## the gas-phase reaction Zr(SiMe3)4 → Zr(SiMe3)3 + SiMe3
PBE0-D3(BJ) results
remark: not checked against measurements
enthalpy of bond dissociation at 298 K: 232.1 kJ mol⁻¹
ΔS(298 K, 1 bar) for the reaction: 183 J/(mol K)

## SiH₂I₂ on unpassivated C54-TiSi₂(001), coverage 0.64 per nm², reacted: split into SiH2 (on Si and Ti) and 2 × I (on Ti), 2 I-Si bonds opened
rev-vdW-DF2 results
remark: not checked against measurements; the thin slab distorts; the surface is metastable, as it has a lower form; other products may be lower
E_ads for reactive adsorption from the gas phase (negative if exothermic): -3.78 eV

## anatase (titania), iron-on-titanium substitution (Fe_Ti), charge +1, spin 3/2, about D2d symmetry, nucleus: Ti with 6 O at 1.91 to 2.01 Å, 3.8 Å from the atom with the most spin, mean of 4 alike
PBEsol on HSE06 geometries results
remark: hardly checked against measurements for such a metal; a lower, rearranged state exists
isotropic hyperfine parameter a for ⁴⁷Ti: -0.47 MHz
⁴⁷Ti anisotropic hyperfine coupling b (A∥ = a + 2b): -0.19 MHz

## unmodified ruthenium (0001), ordered monolayer of the sulfonic acid C8H18O3S (R-SO3H → RSO3* + ½ H2, R = octyl), 1-molecule cell, 3.97 molecules/nm²
r2SCAN+rVV10 on rev-vdW-DF2 geometries results
remark: not checked against measurements
energy of reaction per attached molecule starting from the unfunctionalised substrate and the gas (negative if downhill): -2.68 eV
φ (uncoated substrate): 5.17 eV

## calcium- and hafnium-codoped wurtzite AlN, with 8.33% and 8.33% of cation sites occupied, respectively, (0001) layer biaxially strained by 0%, one quasi-random Al₄₀Ca₄Hf₄N₄₈ structure, one polar domain
DFT-r2SCAN results
remark: the same calculation in r2SCAN+rVV10 missed its lab check
effective piezoelectric coefficient d33,f of a clamped film along the film normal: 5.77 pm/V

## CH3CH2NHCH3 adsorbed on Ir(111)
rev-vdW-DF2 results
remark: this method missed its lab check on binding energies
ΔG_ads (harmonic approximation, 200 °C, 10 Pa): -0.20 eV
ΔG_ads (harmonic approximation, 300 °C, 10 Pa): 0.07 eV
ΔG_ads (harmonic approximation, 400 °C, 10 Pa): 0.34 eV

## the gas-phase dissociation W(CO)4(PH3) → W(CO)4 + PH3
B2GP-PLYP-D3(BJ)//ωB97X-D3(BJ) results
remark: not checked against measurements
bond dissociation energy D_0: 1.79 eV

## B(OEt)3 adsorbed on α-cristobalite SiO2(101) with 4.9 single silanols per nm², molecularly adsorbed at 0.61 per nm²
r2SCAN+rVV10 results
energy cost of deforming the surface to its adsorbed geometry: 0.23 eV
deformation energy of the adsorbate: 0.08 eV
adsorbate-surface interaction energy relative to the deformed fragments: -1.36 eV
nonlocal dispersion contribution to the adsorption energy: -0.41 eV

## a-In–Ga–Zn–O with cation ratio In:Ga:Zn = 4:1:1, O atom (bonded to 2 In and 1 Ga; to 2 In, 1 Ga and 1 Zn without the defect; 3.52 Å from the defect) at interstitial H (charge +1; as a hydroxyl; nearest metals Zn at 2.3 Å, In at 2.6 Å, Ga at 2.7 Å, In at 2.7 Å and In at 2.9 Å)
HSE06 on r2SCAN geometries results
remark: such values missed their lab check; a learned potential made the glass; includes a lasting rearrangement of the glass
¹⁷O NMR quadrupolar coupling parameter C_Q: 4.59 MHz

## aluminium nitride, arsenic-on-aluminum substitution (As_Al), charge +1, spin 1/2, about Cs symmetry, nucleus: Al with 4 N at 1.88 to 1.90 Å, 4.68 Å from the atom with the most spin, mean of 2 alike
DFT-HSE06 results
remark: this charge is never the stable one; rough, as it's sensitive to the k-mesh; the isotropic part lacks core polarization
smallest-magnitude principal value of the ²⁷Al hyperfine tensor: 7.34 MHz
intermediate-magnitude principal value of the ²⁷Al hyperfine tensor: 7.44 MHz
largest-magnitude principal value of the ²⁷Al hyperfine tensor: 8.37 MHz

## NaTl (Fd-3m), r2SCAN structure
r2SCAN + Boltzmann transport with a constant mean free path results
remark: not checked against measurements; the lattice has imaginary phonons at 295 K in one or more functionals
three-axis average of the transverse orbital MR at a field-mean free path product of 100 T nm: 3.3 %
three-axis average of the transverse orbital MR at a field-mean free path product of 1000 T nm: 91 %
relative resistivity change from orbital motion in a longitudinal magnetic field, averaged over three axes at Bℓ = 100 T nm: 2.3 %
relative resistivity change from orbital motion in a longitudinal magnetic field, averaged over three axes at Bℓ = 1000 T nm: 40 %

## splitting of Si(CH₃)(OH)₂–OH (a cluster mimicking low-k organosilica) at the Si–O bond by HF and H₃O⁺ acting together in water, 3 more waters included explicitly, 1 mol dm⁻³ etchant with its components already associated, proceeds associatively
LC-ωPBE-D3(BJ)/SMD//B3LYP-D4 results
remark: this method missed its lab check
reactant-complex free energy at 25 °C, referenced to the free reactants: 23.5 kJ mol⁻¹
free energy of TS1 with respect to the isolated reactants at 25 °C (Si–F formation with 3 H transfers): 69.0 kJ mol⁻¹
G_rel of the 1st intermediate (adduct, T = 25 °C, referenced to separated reactants): 27.8 kJ mol⁻¹
free energy of intermediate 2 (an adduct) with respect to the isolated reactants at 25 °C: 27.5 kJ mol⁻¹
Gibbs energy ΔG of the post-reactive complex relative to the reactants at infinite separation (25 °C): -0.6 kJ mol⁻¹

## a-In–Ga–Zn–O with cation ratio In:Ga:Zn = 3:1:2, In atom (bonded to 6 O; 2.36 Å from the defect) at an O vacancy holding one H (charge -1; as H on metal; the missing O was bonded to 2 In, 1 Ga and 1 Zn; nearest metals Zn at 1.9 Å, Ga at 2.0 Å, In at 2.1 Å, In at 2.4 Å and Ga at 3.4 Å)
DFT-r2SCAN results
remark: such values missed their lab check, which had only other elements; a learned potential made the glass; it may ionize in a larger cell; metals trap two of the electrons, and in HSE06 such forms are almost never as stable as charge +1
C_Q (e²qQ/h) of ¹¹⁵In: 185 MHz
EFG asymmetry parameter η: 0.87

## gas-phase reaction SiH3OC(CF3)(CHC(CF3)(O)) → SiHOC(CF3)(CHC(CF3)(O)) + H2
optB88-vdW//PBE0-D3(BJ) results
remark: not checked against measurements; a ground state's spin is unsure
molar reaction enthalpy at 298 K: 94.2 kJ mol⁻¹

## CHNH* dissociation to CH* + NH* on NbSi₂(101̄2)-Si
RPBE//rev-vdW-DF2 results
remark: not checked against measurements; the surface itself rearranges
reaction energy for separately adsorbed reactants and products: -1.06 eV

## zinc- and zirconium-codoped wurtzite GaN, with 25% and 25% of cation sites occupied, respectively, zero pressure, single Ga₂₄Zn₁₂Zr₁₂N₄₈ SQS realization, lowest switching path found with all atoms free to move independently, 48 f.u.
HSE06 on r2SCAN+rVV10 geometries results
remark: not checked against measurements
barrier height for polarization switching: 62.7 meV per formula unit

## amorphous InGaZnO4 (cooled at 270 K/ps), O atom (neighbours Ga at 1.84 Å (which has 4 O), Ga at 1.91 Å (4 O), Ga at 1.96 Å (4 O)), defect-free, quenched sample 3, 1 eV broadening, energy scale calibrated to ZnO's measured peak
r2SCAN with half a core hole results
remark: such values missed their lab check; a learned potential made the glass
O K-edge XANES onset energy at σ = 0.25 Mb: 532.93 eV
O K-edge absorption centroid position in the 528–548 eV window: 539.09 eV
oxygen K-shell absorption peak energy Ep (only peak): 535.8 eV

## amorphous In-Ga mixed oxide with a molar In-to-Ga ratio of 1:1, H atom (neighbours In at 1.78 Å (which has 5 O), Ga at 2.05 Å (4 O), In at 2.30 Å (4 O); nearest O at 2.34 and 2.40 Å) at interstitial H (charge -1; as H on metal; nearest metals In at 1.8 Å, Ga at 2.1 Å, In at 2.3 Å, Ga at 3.3 Å and In at 3.4 Å)
HSE06 on r2SCAN geometries results
remark: such values missed their lab check, which had only other elements; a learned potential made the glass; usually not the lowest form at this charge
²H quadrupolar coupling constant (C_Q): 0.059 MHz
EFG asymmetry parameter η: 0.38

## the gas-phase dissociative ionization e⁻ + BMe2(SiCl3) → BMe2⁺ + SiCl3 + 2 e⁻
CCSD(T)//ωB97X-D3(BJ) results
remark: not checked against measurements
0 K thermochemical threshold energy: 9.94 eV

## amorphous Ga-Zn mixed oxide with a molar Ga-to-Zn ratio of 5:1, Ga atom (bonded to 4 O; 2.66 Å from the defect) at interstitial H (charge -1; as a hydroxyl; nearest metals Ga at 2.3 Å, Zn at 2.4 Å, Ga at 2.5 Å, Ga at 2.6 Å and Ga at 2.7 Å)
LAK on r2SCAN geometries results
remark: such values missed their lab check; a learned potential made the glass; metals trap two of the electrons, and in HSE06 such forms are almost never as stable as charge +1; includes a lasting rearrangement of the glass; the sign means little, as η is near 1
⁷¹Ga QCC (C_Q): 9.2 MHz

## gas-phase dissociative ionization e⁻ + Ru(CO)3(py) → Ru(CO)2(py) + CO⁺ + 2 e⁻, py: pyridine
ωB97M-V//ωB97X-D3(BJ) results
remark: not checked against measurements
0 K thermochemical threshold energy: 15.76 eV

## CH₃NCH* dissociation into CH₃N* + CH* on the silicon-terminated (210) surface of TiSi (b < c < a setting)
r2SCAN+rVV10//rev-vdW-DF2 results
remark: not checked against measurements
reaction energy for separately adsorbed reactants and products: -0.94 eV

## periodic stack of TiO₂ and ZrO₂ (110) layers sharing one rutile lattice, 1 and 1 cation planes in turn, stress-free, space group Pc, the ideal rutile cell's axes a ≤ b
PBEsol on r2SCAN+rVV10 geometries results
remark: this method missed its lab check
ion-clamped dielectric constant in the a direction: 5.60
ion-clamped dielectric constant along b: 5.60
ε∞ along c: 6.41

## TaN-capped IrAl(110) in the CsCl structure, thin cap generated by melt-quench, layer with 43 atoms nm⁻², mean of 2 structures, cell cross-section 101 Å²
DFT-r2SCAN results
remark: a learned potential made the layer
mean Al-Ta bond length at the interface with the substrate, added-atom bonds only: 2.92 Å
mean Ir-Ta bond length at the interface with the substrate, added-atom bonds only: 2.88 Å

## amorphous Al₂O₃ with 7.2 OH groups/nm², C atom (bonded to H and 2 N; one of 2 alike) of intact adsorbed 1,2,4-triazole, θ = 0.90 nm⁻²
r2SCAN ΔSCF on r2SCAN+rVV10 geometries results
remark: not checked against measurements; one small patch, and a learned potential made the glass; the surface is metastable, as it has a lower form; less sure, as electrons probably drifted into a level that the hole pulls down
core-level C 1s binding-energy shift (relative to C bonded to H and 2 N in gaseous triazole, 1.32 and 1.36 Å from its heavy neighbours): -0.02 eV
final-state (screening) part of the C 1s shift (relative to C bonded to H and 2 N in gaseous triazole, 1.32 and 1.36 Å from its heavy neighbours): -1.06 eV

## bare Cu(111), ordered monolayer of the phosphonic acid C12H11O3P (R-PO(OH)2 → RPO3H* + ½ H2, R = biphenyl-4-yl)
r2SCAN+rVV10 on rev-vdW-DF2 geometries results
remark: this kind of calculation missed its lab check
most stable coverage by energy per molecule (among 3.64, 4.55 and 5.21): 3.64 molecules/nm²

## Cl-terminated Si(110), reaction SiH4(g) + Cl* → SiH3* + HCl(g) (exchange with a surface group; the two bonds swap partners) at a surface Si atom, lateral cell area of 1.25 nm²
transition-state theory on RPBE//r2SCAN+rVV10 results
remark: not checked against measurements; includes the strain of a crowded layer
decadic logarithm of the rate per available site in 1/s, from the gas phase over the barrier, at 1 Torr and 400 °C: -30.1
decadic logarithm of the rate per available site in 1/s, from the gas phase over the barrier, at 1 Torr and 600 °C: -22.6
decadic logarithm of the rate per available site in 1/s, from the gas phase over the barrier, at 1 Torr and 800 °C: -17.8
decadic logarithm of the rate per available site in 1/s, from the gas phase over the barrier, at 1 Torr and 1000 °C: -14.5

## Mo on Se's site beside a vacancy of Se in the same plane in free-standing monolayer 2H-MoSe2
DFT-HSE06 results
remark: such values missed their lab check
(1+/0) thermodynamic transition level above the valence band edge: 0.36 eV
(1+/0) thermodynamic transition level below the conduction band edge: 1.61 eV
ε(+1/0) vs. vacuum: -5.36 eV
(0/1-) thermodynamic transition level above the valence band edge: 1.39 eV
(0/1-) thermodynamic transition level below the conduction band edge: 0.58 eV
ε(0/-1) vs. vacuum: -4.33 eV

## amorphous In-Ga-Zn oxide (In:Ga:Zn = 3:2:1), O atom (bonded to 3 In; 2.86 Å from the defect) at an O vacancy (charge +2; the missing O was bonded to 3 In and 1 Ga; nearest metals In at 2.1 Å, In at 2.5 Å, In at 2.5 Å, Ga at 2.8 Å and Ga at 3.7 Å)
DFT-r2SCAN results
remark: such values missed their lab check; a learned potential made the glass
¹⁷O NMR quadrupolar coupling parameter C_Q: 5.94 MHz
EFG asymmetry parameter η: 0.08

## zirconium boride (P6/mmm), AlB₂ structure, sheared on the (101̄0) plane in the [1̄21̄0] direction, all other stresses zero
DFT-r2SCAN results
remark: this method missed its lab check
ideal shear strength (first maximum of the true stress): 36.0 GPa
theoretical shear strength normalised by the shear modulus: 0.138

## wz-ZnO with a cation-site Mg concentration of 33.3%, (0001) film, +3% biaxial strain, Zn₃₂Mg₁₆O₄₈ SQS cell, homogeneous polarization switching via the h-BN-like structure
DFT (LDA) results
remark: not checked against measurements
barrier height for polarization switching: 63.2 meV per formula unit
energy of the polarization-reversed state with respect to the starting state, for a fixed dopant arrangement: -0.1 meV per formula unit

## beta-moly disilicide, iodine-on-silicon substitution (I_Si), chemical potentials referenced to the elemental phases
r2SCAN with HSE06 band edges results
remark: an unsure finite-size correction; not checked against measurements
midgap formation energy: 7.47 eV
most stable charge state with the Fermi level at midgap: 3 e